DFT results

crystal; symmetry; theory; average imaginary part of the interband relative permittivity (800–2500 nm)
Ti2Pd3Cu3; #155; DFT-r2SCAN; 15